SrCO$_{3}$ (C2/m)
functional: r2SCAN meta-GGA
energy above hull: 46 meV/atom
cohesive energy: 6.00 eV/atom
density: 3.64 g/cm³
experiment: SrCO3 (Pnma): density 3.7 g/cm³ (288 to 298 K)

C$_{9}$H$_{16}$Cl$_{2}$NO$_{8}$Pr (P$\bar{1}$)
functional: r2SCAN+rVV10
shear modulus: 9.0 GPa
Young's modulus: 23.8 GPa
Poisson ratio: 0.32
density: 2.14 g/cm³
hydrostatic bulk modulus: 22.0 GPa
universal anisotropy index: 0.65

ordered Hf$_{2.5}$Ti$_{2.5}$Sn$_{3}$ (Amm2)
functional: r2SCAN meta-GGA
electrons per atom (filled shells, Hf 5d): 3.1
band centre from the Fermi level (filled shells, Hf 5d): -1.97 eV
electrons per atom (filled shells, Ti 3d): 3.0
band centre from the Fermi level (filled shells, Ti 3d): -1.39 eV
electrons per atom (filled shells, Sn 5s): 1.3
band centre from the Fermi level (filled shells, Sn 5s): -8.22 eV

MgPSe$_{2}$S (C2/m)
functional: r2SCAN+rVV10
hole mass (along b): 0.63 m_e
hole mass (at 4° from the normal to the bc plane): 0.83 m_e
hole mass (at 4° from c): 3.4 m_e

PuCoSn (P-62m)
functional: r2SCAN meta-GGA
sizes of spin moments (with spin-orbit coupling, Pu): 4.64 μB
net spin moment (with spin-orbit coupling): 4.17 μB per formula unit

Re$_{2}$O$_{13}$S$_{2}$ (Pba2)
functional: r2SCAN+rVV10
elastic constant (C44): 21.2 GPa
elastic constant (C55): 15.9 GPa
elastic constant (C66): 40.1 GPa

CuPtBa (P$\bar{6}$m2)
functional: r2SCAN meta-GGA
quadrupole coupling size (Cu): 33.8 MHz
highest NQR line (Cu): 16.9 MHz

Mg2TiPd3 (P4/mmm)
functional: r2SCAN meta-GGA
nearest neighbours (Ti–Pd): 2.68 Å
nearest neighbours (Mg–Pd): 2.74 Å